DFT results

rh-diindium trioxide, Ir_{In}, 1 out of 12
functional: TASK
net magnetic moment of the simulation cell (spin only): 0.000 Bohr magnetons
maximum local spin moment: 0.003 Bohr magnetons

platinous sulfide (PtS) (P42/m, No. 84), Cr_{Pt} (site 3 of 3), 1 out of 16
functional: r2SCAN+rVV10
net magnetic moment of the simulation cell (spin only): 4 Bohr magnetons
maximum local spin moment: 3.446 Bohr magnetons

layered perovskite distrontium titanate, Bi_{Sr}, 1 out of 10
functional: PBEsol+U
remark: doubtful
net magnetic moment of the simulation cell (spin only): 0.125 Bohr magnetons
maximum local spin moment: 0.025 Bohr magnetons

ordered Ga0.25Al0.75N (I-42m, No. 121), V_{Al}⁰ (site 1 of 2), 40 atoms/cell
functional: MGGAC
net magnetic moment of the simulation cell (spin only): 2.998 Bohr magnetons
maximum local spin moment: 0.484 Bohr magnetons

praseodymium oxide iodide (PrOI) (Cmme, No. 67), Br_{I}, 1 out of 8
functional: rVV10
net magnetic moment of the simulation cell (spin only): 0.000 Bohr magnetons
maximum local spin moment: 1.887 Bohr magnetons

potassium metaborate (KBO2) (R-3c, No. 167), V_{B}⁰, 48 atoms/cell
functional: DFT (r2SCAN)
net magnetic moment of the simulation cell (spin only): 1 Bohr magnetons
maximum local spin moment: 0.395 Bohr magnetons

Na2SrPbCl6 (R3, No. 146), Na_{Sr}⁰, 40 atoms/cell
functional: vdW-DF2
net magnetic moment of the simulation cell (spin only): 0.998 Bohr magnetons
maximum local spin moment: 0.066 Bohr magnetons

D022 VPt3, As_{Pt} (site 2 of 2), 1 out of 24
functional: DFT (PBEsol)
remark: doubtful
net magnetic moment of the simulation cell (spin only): 5.369 Bohr magnetons